Calculated properties

Within HSE06 ΔSCF on r²SCAN+rVV10 geometries, a Si atom (bonded to 4 H, and to O of the surface) of intact adsorbed SiH4 on bare monoclinic HfO2(-111) (coverage 0.76 per nm²) (remark: its lab check passed, but had no case like this; at best metastable, as a reacted form is lower) is found to have a Si 2p3/2 BE (vs. E_vac of the adsorbate-free surface, one-point calibration to experiment) of 105.84 eV.
Within PBEsol ΔSCF on r²SCAN+rVV10 geometries, a surface Si atom (bonded to 3 N, and to F of the adsorbate; 0.3 Å below the adsorbate-free surface's top heavy atom; one of 3 alike) beside reacted MoF6 (split into F3Mo (on N) and 3 × F (on Si)) on pristine β-Si₃N₄(0001) (coverage 0.67 per nm²) (remark: its lab check passed, but had no case like this; the surface is metastable, as it has a lower form; other products may be lower) is found to have a Si 2p3/2 BE (vs. E_vac of the adsorbate-free surface, one-point calibration to experiment) of 107.18 eV and a ΔEB(Si 2p3/2) relative to the substrate line of 0.45 eV.
A surface Si atom (bonded to F, and to 2 F and N of the adsorbate; 0.4 Å below the adsorbate-free surface's top heavy atom) beside reacted NF3 (split into N (on Si) and 3 × F (on Si)) on fluorine-passivated Si(100)-2×1 surface with a single F on every dimer atom (coverage 0.85 per nm²) was studied in r²SCAN ΔSCF on r²SCAN+rVV10 geometries (remark: other products may be lower), where its Si 2p3/2 BE (vs. E_vac of the adsorbate-free surface, one-point calibration to experiment) equals 109.75 eV, its ΔEB(Si 2p3/2) relative to the substrate line equals 4.20 eV, its initial-state Si 2p3/2 chemical shift referenced to the substrate signal equals 1.91 eV and its final-state relaxation term in BE(Si 2p3/2) − BE(substrate Si 2p3/2) equals 2.29 eV.
A surface Si atom (bonded to 4 Ni and Si, and to Zr of the adsorbate; 0.2 Å above the adsorbate-free surface's top heavy atom) beside intact adsorbed ZrCp(NMe2)3 on clean NiSi(010) (Pnma setting, b the shortest axis) (coverage 0.44 per nm²) was studied in PBEsol ΔSCF on r²SCAN+rVV10 geometries (remark: its lab check passed, but had no case like this; the thin slab distorts; the surface is metastable, as it has a lower form; partly dissociated, with a bond stretched by over 18%), where its Si 2p3/2 binding energy (referenced to the Fermi level, calibrated to one measured line) equals 99.07 eV and its ΔEB(Si 2p3/2) relative to the substrate line equals -0.69 eV.
Within r²SCAN ΔSCF on r²SCAN+rVV10 geometries, a Si atom (bonded to 2 F, and to N of the surface) of intact adsorbed SiF2 on clean TiN(100) (coverage 0.86 per nm²) (remark: its lab check passed, but had no case like this) is found to have a Si 2p3/2 binding energy (referenced to the Fermi level, calibrated to one measured line) of 101.44 eV.
A Si atom (in Cl5Si2; bonded to 3 Cl and Si) of the adsorbed product of the step O-H* + Si2Cl6 → O-Si(SiCl3)Cl2* + HCl (SiCl3 = trichlorosilyl) on GaAs (110) face with all top gallium sites singly occupied by OH and all top arsenic sites singly occupied by hydrogen (coverage 0.74 per nm²) was studied in HSE06 ΔSCF on r²SCAN+rVV10 geometries (remark: its lab check passed, but had no case like this; the surface is metastable, as it has a lower form; the product may have lower forms), where its Si 2p3/2 BE (vs. E_vac of the adsorbate-free surface, one-point calibration to experiment) equals 108.07 eV.
A Si atom (in H2ISi; bonded to 2 H and I, and to O of the surface) of reacted SiH2I2 (split into H2ISi (on O and Zn) and I (on Zn)) on clean wurtzite ZnO(101̄0) (coverage 0.75 per nm²) was studied in PBEsol ΔSCF on r²SCAN+rVV10 geometries (remark: its lab check passed, but had no case like this; other products may be lower), where its Si 2p3/2 BE (vs. E_vac of the adsorbate-free surface, one-point calibration to experiment) equals 106.88 eV.
A Si atom (bonded to 3 Cl and Si, and to N of the surface) of intact adsorbed Si2Cl6 on bare GaN(10-10) (coverage 1.01 per nm²) was studied in r²SCAN ΔSCF on r²SCAN+rVV10 geometries (remark: its lab check passed, but had no case like this; partly dissociated, with a bond stretched by over 18%; at best metastable, as a reacted form is lower), where its Si 2p3/2 BE (vs. E_vac of the adsorbate-free surface, one-point calibration to experiment) equals 107.76 eV.
Within HSE06 ΔSCF on r²SCAN+rVV10 geometries, a Si atom (in Cl5Si2; bonded to 3 Cl and Si) of the adsorbed product of the step N-H* + Si2Cl6 → N-Si(SiCl3)Cl2* + HCl (SiCl3 = trichlorosilyl) on α-cristobalite SiO₂(101) surface with 4.9 NH₂ groups per nm² (coverage 0.61 per nm²) (remark: its lab check passed, but had no case like this; one of several forms of this termination; the surface is metastable, as it has a lower form; the product may have lower forms) is found to have a Si 2p3/2 BE (vs. E_vac of the adsorbate-free surface, one-point calibration to experiment) of 107.65 eV and a ΔEB(Si 2p3/2) relative to the substrate line of 0.62 eV.
Within HSE06 ΔSCF on r²SCAN+rVV10 geometries, a Si atom (in C4H12NSi; bonded to 2 H and N, and to Ge of the surface) of the adsorbed product of the step Ge-H* + SiH2(NEt2)2 → Ge-SiH2(NEt2)* + HNEt2 on hydrogen-passivated Ge(100)-2×1 surface with a single H on every dimer atom (coverage 0.78 per nm²) (remark: its lab check passed, but had no case like this; the product may have lower forms) is found to have a Si 2p3/2 BE (vs. E_vac of the adsorbate-free surface, one-point calibration to experiment) of 104.95 eV.
A Si atom (in Cl5Si2; bonded to 3 Cl and Si) of the adsorbed product of the step O-H* + Si2Cl6 → O-Si(SiCl3)Cl2* + HCl (SiCl3 = trichlorosilyl) on (010)-oriented β-Ga₂O₃ with a hydroxylated surface (terminal OH: 5.8 × 10¹⁴ cm⁻², bridging OH: 5.8 × 10¹⁴ cm⁻²) (coverage 0.73 per nm²) was studied in HSE06 ΔSCF on r²SCAN+rVV10 geometries (remark: its lab check passed, but had no case like this; the product may have lower forms), where its Si 2p3/2 BE (vs. E_vac of the adsorbate-free surface, one-point calibration to experiment) equals 107.78 eV.
Within RPBE ΔSCF on r²SCAN+rVV10 geometries, a Si atom (in SiH; bonded to H, and to 4 W of the surface) of the adsorbed product of the step SiH2* → SiH* + H* (earlier: SiH4 dissociates at its bond to H, then the fragment gives H to the face) on pristine tungsten (110) substrate (coverage 0.88 per nm²) (remark: its lab check passed, but had no case like this; the product may have lower forms) is found to have a Si 2p3/2 binding energy (referenced to the Fermi level, calibrated to one measured line) of 98.72 eV.
A surface Si atom (bonded to 3 Co and Si, and to Hf of the adsorbate; level with the adsorbate-free surface's top heavy atom) beside intact adsorbed HfI4 on adsorbate-free (111) surface of CoSi₂ with Si/Co/Si as its top three atomic layers (coverage 0.91 per nm²) was studied in PBEsol ΔSCF on r²SCAN+rVV10 geometries (remark: its lab check passed, but had no case like this; at best metastable, as a reacted form is lower), where its Si 2p3/2 binding energy (referenced to the Fermi level, calibrated to one measured line) equals 99.01 eV and its ΔEB(Si 2p3/2) relative to the substrate line equals -0.57 eV.
A surface Si atom (bonded to H, Si and 4 Ti; level with the adsorbate-free surface's top heavy atom) beside reacted H2Se (split into HSe (on Si and Ti) and H (on Si and Ti)) on pristine C54 TiSi₂(001) (coverage 0.64 per nm²) was studied in PBEsol ΔSCF on r²SCAN+rVV10 geometries (remark: its lab check passed, but had no case like this; the thin slab distorts; the surface is metastable, as it has a lower form; other products may be lower), where its Si 2p3/2 binding energy (referenced to the Fermi level, calibrated to one measured line) equals 99.65 eV and its ΔEB(Si 2p3/2) relative to the substrate line equals 0.49 eV.
Within HSE06 ΔSCF on r²SCAN+rVV10 geometries, a Si atom (in C3H9Si; bonded to 3 C, and to F of the surface) of reacted SiMe3Cl (split into C3H9Si (on F) and Cl (on Al)) on AlN(0001) with 0.75 F per top-layer Al atom (coverage 1.00 per nm²) (remark: its lab check passed, but had no case like this; the slab has an unscreened polarization field; the slab's own field lowers the top's lines by roughly 0.55 eV against the substrate's; other products may be lower) is found to have a Si 2p3/2 BE (vs. E_vac of the adsorbate-free surface, one-point calibration to experiment) of 107.21 eV.
A Si atom (in C6H14NSi; bonded to N, and to 3 Pt of the surface) of reacted SiH3(NiPr2) (split into C6H14NSi (on Pt) and 3 × H (on Pt)) on pristine platinum (111) substrate (coverage 0.94 per nm²) was studied in r²SCAN ΔSCF on r²SCAN+rVV10 geometries (remark: its lab check passed, but had no case like this; other products may be lower), where its Si 2p3/2 binding energy (referenced to the Fermi level, calibrated to one measured line) equals 99.74 eV.